Simulation summary

PET-OMat-S (machine-learned potential) predicts that Vac_{Se} (q = 0) (site 2 of 4) in triclinic VCrP2Se8 in #1 (36-atom cell, chemical potentials of the pure elements) (remark: doubtful: it includes the strain energy of another functional's geometry) has a defect formation enthalpy ΔHf of 1.44 eV.

r2SCAN predicts that V_{Ga} (q = 0) in orthorhombic Ga2AlAs3 in #44 (30-atom cell, chemical potentials of the pure elements) (remark: doubtful: it includes the strain energy of another functional's geometry) has a defect formation enthalpy ΔHf of 4.21 eV.

PBEsol+D3(BJ) predicts that S_{Se} (q = 0) in rhombohedral Cd4SSeTe2 in #160 (32-atom cell, chemical potentials of the pure elements) (remark: doubtful: it includes the strain energy of another functional's geometry) has a defect formation enthalpy ΔHf of -0.15 eV.

LDA gives V_{Ga} (q = 0) (site 1 of 3) in orthorhombic Ga3Al3NAs5 in #25 (24-atom cell, chemical potentials of the pure elements) (remark: doubtful: it includes the strain energy of another functional's geometry) a defect formation enthalpy ΔHf of 3.56 eV.

LAK gives Li_{i} (q = 0) in orthorhombic ordered In0.25Al0.75Sb in #25 (32-atom cell, chemical potentials of the pure elements) (remark: doubtful: it includes the strain energy of another functional's geometry) a defect formation enthalpy ΔHf of 0.62 eV.

PBEsol gives N_{C} (q = 0) in cubic Hf4CN3 in #221 (32-atom cell, chemical potentials of the pure elements) a defect formation enthalpy ΔHf of -1.63 eV.

LAK predicts that V_{Ni} (q = 0) (4-fold site) in transjordanite (Ni2P) (27-atom host supercell, Ni-rich regime) (remark: doubtful: it includes the strain energy of another functional's geometry) has a defect formation enthalpy ΔHf of 0.61 eV.

PET-MAD-S 1.6 (machine-learned potential) gives V_{Hf} (q = 0) (site 3 of 3) in monoclinic ordered Hf0.5Ti0.5 in #8 (36-atom host supercell, Hf-rich regime) a defect formation enthalpy ΔHf of 2.08 eV.

SevenNet-l3i5 (machine-learned potential) predicts that V_{Pt} (q = 0) in α-TiPt (32-atom host supercell, Ti-rich regime) has a defect formation enthalpy ΔHf of 0.81 eV.

PBEsol predicts that Li_{i} (q = 0) in zinc-blende BP (54-atom host supercell, P-rich regime) (remark: doubtful) has a defect formation enthalpy ΔHf of 1.74 eV.

PET-MAD-S 1.6 (machine-learned potential) predicts that a neutral Ta vacancy in TaWN2 in Imm2 (32-atom cell, from the pure elements) has a defect formation enthalpy ΔHf of -0.06 eV.

PET-OMat-S (machine-learned potential) predicts that a neutral Zn vacancy in CuZn2InSe4 in I-42m (32-atom cell, from the pure elements) has a defect formation enthalpy ΔHf of 2.20 eV.